First-principles data

According to hybrid DFT (HSE06), Ta₃Mg₂LiO₁₀ (Amm2) has a cell volume per atom of 12.2 Å3/atom.